Calculated properties

When GaAlTe5 [I-4] is calculated with r2SCAN+rVV10, the V/N is 31.6 Å3/atom.
When Zn₂SnAs₂Se [#119] (temperature: 300) is calculated with Boltzmann equation in PET-MAD, on a structure that the potential relaxed and DFT didn't, the average lattice thermal conductivity at 300 K from the Boltzmann transport equation with a machine-learned potential is 14.81 W/mK, the BTE-calculated κ_latt in the direction of easiest heat flow at 300 K (ML interatomic potential) is 16.62 W/mK, the LTC in the most thermally resistive direction at 300 K from the phonon Boltzmann equation with MLIP force constants is 11.19 W/mK, the ratio of largest to smallest principal lattice thermal conductivity at 300 K from the phonon Boltzmann equation with a machine-learnt potential is 1.49, the κ_L,avg (300 K, isotopically pure, BTE, MLIP) is 15.34 W/mK and the average phonon linewidth as a percentage of frequency at 300 K from a BTE calculation with a machine learning potential (MLP) is 0.92 %.